Simulation summary

barium antimonide (Ba3Sb2) [Fddd] | HSE | calculated E_g^dir 1.00 eV | crystallographic density D_x 3.85 g/cm^3 | formation energy with respect to competing phases 131 meV/atom
gold gallium oxide (AuGaO2) [R-3m] | HSE | calculated E_g^dir 2.98 eV | calculated E_g^SOC 0.95 eV
CsRbCdSnTe4 [Fdd2], (012) surface | r2SCAN+rVV10 | γ_surf 0.21 J m-2
YIn11N12 [Pmc21], (310) surface | r2SCAN+rVV10 | γ_surf 1.69 J m-2
P2S3(001) slab [P2_1] | r2SCAN+rVV10 | γ_surf 0.12 J m-2
Sr12Sn4OS15 [I-43m] | r²SCAN | mean atomic volume 26.7 Å3/atom
bromellite (BeO) | r²SCAN | crystallographic density D_x 3.02 g/cm^3 | formation energy with respect to competing phases -2959 meV/atom | cohesive energy of the solid 6.28 eV per atom [observed: density 3008 kg/m³, or 3.008 g/cm³ (hexagonal), cohesive energy 1183.1 kJ/mol (298.15 K, enthalpy of atomisation at 298 K)]
intermetallic SmReCo [Imma] | r²SCAN (remark: 4f moments left out) | magnetization M 0.00 μB/atom
Ta2Nb2C3S2 [R-3m] | r2SCAN+D4, with independent particles | k (film, λ = 248 nm) 1.93 | thin-film refractive index (n) at λ = 248 nm 2.80
intermetallic Ca5Sm2Rh(100) slab [P2_1/m] | GGA-PBEsol | vacuum work function 2.81 eV
Ca2TeSe [R-3m] | G0W0 with spin-orbit coupling | calculated VBM–CBM gap 3.01 eV
Y2O2Te [I4/mmm], temperature: 300, grain: 20, mass of: O, mass: 32.0 | Boltzmann equation in PET-MAD, on a structure that the potential relaxed and DFT didn't, with O's mass set to 32 | mean phonon thermal conductivity for 20 nm grains at room temperature from the Boltzmann transport equation with a machine-learned interatomic potential and a modified mass for one atomic species 5.80 W m-1 K-1